Calculations on SnSi5C6 (P3m1, trigonal) with PET-MAD-S 1.6 (machine-learned potential) yield an incompressibility of 196 GPa.
With MACE-MPA-0 (machine-learned potential), we obtain for HfWN2 (P-6) an incompressibility of 242 GPa.
Calculations on NaSc3HgSb2As2 (Cmm2, orthorhombic) with PBE yield an incompressibility of 41 GPa.
Calculations on GaAlS3 (R3c, rhombohedral) with r²SCAN+D4 yield an incompressibility of 105 GPa.
Calculations on Cu3Au-type PdCu3 with PBE yield an incompressibility of 149 GPa.
Calculations on AuCu3Sn4 (C2/m) with PET-OMat-S (machine-learned potential) yield an incompressibility of 76 GPa.
Calculations on Ag5AuInSn (I212121) with PET-MAD-S 1.6 (machine-learned potential) yield an incompressibility of 78 GPa.
Calculations on In4Ga4As4Bi3Sb (R3m, rhombohedral) with PET-OMat-S (machine-learned potential) yield an incompressibility of 41 GPa.
With MACE-MPA-0+D3(BJ) (machine-learned potential), we obtain for Sc2In2AlGaN6 (Pm, monoclinic) an incompressibility of 214 GPa.
With PET-OMat-S (machine-learned potential), we obtain for Ni3Cu2Al5 (P4/mmm, tetragonal) an incompressibility of 141 GPa.
Calculations on In4NPAs2 (Cm, monoclinic) with PET-OMat-S (machine-learned potential) yield an incompressibility of 60 GPa.
Calculations on 3C-SiC with MACE-MPA-0+D3(BJ) (machine-learned potential) yield an incompressibility of 222 GPa. Experiment gives SiC (F-43m) a bulk modulus of 224 GPa (β (cubic)).
With MACE-MPA-0 (machine-learned potential), we obtain for InGaAl2O6 (Cm) an incompressibility of 152 GPa.
With PBEsol, we obtain for Ca2MgP2O8 (R-3m) an incompressibility of 121 GPa.
Calculations on Nb (Im-3m, cubic) with PET-OMAD-S (machine-learned potential) yield an incompressibility of 147 GPa. Experiment gives it a bulk modulus of 169 GPa (298 K, isothermal, ultrasonic).
Calculations on CoCuAl2 (Cmmm, orthorhombic) with MACE-MPA-0 (machine-learned potential) yield an incompressibility of 116 GPa.